DFT results

Calculations on lead difluoride(001) surface in P4_12_12 (8.0 Å film) with r2SCAN+D3(BJ) yield an E_vac − E_CBM of 1.79 eV.
With PBEsol+D3(BJ), we obtain for a sheet of LaOBiSeS an E_vac − E_CBM of 4.44 eV.